Calculated properties

The (001) surface of karrooite (MgTi2O5) [Cmcm] (5.1 Å film) was studied in vdW-DF2, where its calculated band gap equals 2.68 eV. When bulk MgTi2O5 (pseudobrookite, Cmcm) is measured, the band gap is 3.4 eV. the (111) Cu3Au-type Rh3Hf surface (slab thickness = 6.8 Å) was studied in DFT-r2SCAN, where its work function equals 4.63 eV. Within DFT (LDA), Cd substituting for Li in LiAuSn2 [P-3m1] (1 in 9) (remark: doubtful: it includes the strain energy of another functional's geometry) is found to have a substitution energy of 0.78 eV. WZrN2O2 [Pc] was studied in DFT-PBEsol, where its density equals 8.537 g/cm³, its mean distance to the nearest neighbour equals 1.980 Å, its lattice constant a equals 5.027 Å, its lattice constant b equals 5.051 Å, its lattice constant c equals 5.201 Å and its β of the conventional cell equals 99.23 °.